Computed values

We ran HSE06@PBE on LaYGa$_2$O$_6$ (P4/mmm, tetragonal) (at 3 gigapascals) (remark: doubtful: the pseudopotential, basis or grid may have caused an error) and found that its calculated electronic band gap is 4.82 eV. We ran EAM (force field) on CoAl$_2$ (P-3m1, trigonal) (remark: doubtful: it relaxed to a cell whose proportions differ from the given one's by over 8%) and found that its bulk modulus K is 93 GPa. We ran MACE-MPA-0 (machine-learned potential) on BaGeF6 (R-3m) (+1.6% biaxial strain in the (0001) plane) (remark: without LO-TO splitting) and found that its top zone-centre optical mode is 575 1/cm. When Co$_4$HfZrSi$_4$ (P4/mmm, tetragonal) (uniaxial [110] strain of +1.2%) is calculated with r²SCAN, the lattice parameter a is 3.728 Å, the c-axis lattice parameter is 9.531 Å, the ρ$_{calc}$ is 7.745 g/cm3, the average nearest-neighbour interatomic distance is 2.351 Å, the shortest Hf nearest-neighbour distance is 2.864 Å and the first-shell Hf bond distance (max.) is 3.010 Å. We ran HSE on a two-dimensional crystal of BiSbSeTe$_2$ (ε$_{biax}$ = +4% in plane) and found that its calculated lowest direct band-gap energy E$_{dir}$ is 1.306 eV. When Ag3CuNi2Sn2 (P-4m2) (-0.8% uniaxial strain along [100]) is calculated with SevenNet-l3i5 (machine-learned potential), the energy relative to the unstrained structure is 0.178 meV/atom and the uniaxial stress σ (positive in tension) is -0.436 GPa. When TlGaSSe (P-6m2, hexagonal) is calculated with PBE+D3(BJ), the atomic volume is 25.9 Å^3/atom. We ran LDA on Ga$_2$SeS (P-3m1, trigonal) and found that its calculated lowest direct band-gap energy E$_{dir}$ is 1.126 eV. We ran LDA on platinum dialuminide (PtAl$_2$) (P4/mmm, tetragonal) and found that its density of states within about 0.2 eV of the Fermi energy is 0.417 states/eV per atom and its average electron speed at the Fermi level is 7.974 10⁵ m/s. When Ba6SnPbO2 (Fm-3m) is calculated with GGA-PBE, the ρ$_{calc}$ is 5.775 g/cm3 and the average of the 2 shortest interatomic distances from the Ba site is 2.769 Å. When CsRe2O6 (Fd-3m) is calculated with TPSS, the density of states within about 0.4 eV of the Fermi energy is 0.534 states/eV per atom, the spin polarization around the Fermi energy is 8.40 % and the maximum atom-resolved spin moment is 0.886 μB. We ran GGA-PBE on Zn$_2$NiO$_3$ (P-3m1, trigonal) (-3% biaxial strain parallel to (0001)) and found that its maximum atom-resolved spin moment is 1.528 μB, its energy relative to the unstrained structure is 16.46 meV/atom and its average in-plane stress (tensile positive) is -9.129 GPa. When SrPd$_2$Ge$_2$ (I4/mmm, tetragonal) is calculated with GGA-PBE, the enthalpy of formation is -0.70 eV atom⁻¹. We ran MACE-MPA-0 (machine-learned potential) on Cs$_2$Mg$_3$N$_2$Se (P6/mmm, hexagonal) and found that its atomic volume is 34.1 Å^3/atom. We ran vdW-DF-cx on cubic GeTiO$_3$ and found that its atomic volume is 11.5 Å^3/atom. We ran GGA-PBEsol on RhCd2 (P4/mmm) and found that its elastic tensor component C$_{13}$ is 81.61 GPa, its elastic tensor component C$_{33}$ is 182.1 GPa, its elastic tensor component C$_{44}$ is 61.25 GPa, its Poisson's ratio from the Hill-averaged bulk and shear moduli is 0.306, its longitudinal sound speed in the polycrystalline material is 4.317 km s⁻¹ and its transverse acoustic velocity v$_T$ in polycrystalline form is 2.283 km s⁻¹. We ran GGA-PBE on Y$_2$InGaO$_6$ (P-6m2, hexagonal) (under +3.6% shear between [11-20] and [0001]) and found that its average electron effective mass is 0.37 m_e. When Ag$_2$Cu$_3$NiSn$_2$ (Pm, monoclinic) (uniaxial [001] strain of +1%) is calculated with GGA-PBEsol, the atomic volume is 15.1 Å^3/atom. When MnFe$_4$Co$_3$ (Pm, monoclinic) (uniaxial [001] strain of -0.5%) is calculated with GGA-PBEsol, the net magnetic moment μ is 2.15 Bohr magnetons per atom. We ran r²SCAN on In2GaSb2As (Imm2) and found that its enthalpy of formation is -0.26 eV atom⁻¹. When AlCu (P4/mmm) is calculated with r²SCAN, the density of states within about 0.2 eV of the Fermi energy is 0.289 states/eV per atom. When LiMgPtSn (F-43m) is calculated with MACE-MPA-0 (machine-learned potential), the wavenumber of the lowest-lying optical phonon at the Brillouin zone centre (negative if imaginary) is 113.2 1/cm. We ran GGA-PBEsol on a sheet of GeP (-1.2% biaxial strain in its plane) and found that its average nearest-neighbour interatomic distance is 2.338 Å, its vertical height h between the lowest and highest atoms is 5.010 Å, its shortest P nearest-neighbour distance is 2.332 Å and its first-shell P bond distance (max.) is 2.362 Å. We ran PBE0@PBE on Ta$_3$SeI$_7$ (P6$_3$mc, hexagonal) and found that its calculated lowest direct band-gap energy E$_{dir}$ is 1.919 eV. We ran MACE-MPA-0 (machine-learned potential) on Y$_3$ScO$_6$ (Cmc2$_1$, orthorhombic) and found that its enthalpy of formation is -3.64 eV atom⁻¹. We ran LDA on BaSrHf2O6 (P4/mmm, No. 123) (33% unlike-species pairs, P4/mmm ordering) (remark: doubtful: it includes the strain energy of another functional's geometry) and found that its relative energy vs. Fm-3m ordering is -3.756 meV/atom. When YLuZr$_2$O$_7$ (Imma, orthorhombic) is calculated with r²SCAN0, the calculated electronic band gap is 5.13 eV. We ran optB88-vdW on WMoP2I2 (Pmc2_1, no. 26) and found that its calculated electronic band gap is 0.00 eV. When Hf$_2$ZrTiO$_8$ (R3m, rhombohedral) (at 4 gigapascals) is calculated with r²SCAN, the directionally averaged hole effective mass (harmonic mean) is 0.744 m_e. When TiRu (B2, Pm-3m) at ambient pressure is measured, the band gap is 0 eV (a metal, no gap). When B2 TiRu (at 7.5 gigapascals) is calculated with GGA-PBE, the calculated electronic band gap is 0.00 eV. When SnGeO4 (Cmmm) (+1% biaxial strain in the (001) plane) is calculated with SevenNet-l3i5 (machine-learned potential), the wavenumber of the lowest-lying optical phonon at the Brillouin zone centre (negative if imaginary) is 129.0 1/cm. When Ga2TeS (Fmmm) is calculated with PET-MAD-S 1.6 (machine-learned potential), the wavenumber of the lowest-lying optical phonon at the Brillouin zone centre (negative if imaginary) is -49.46 1/cm.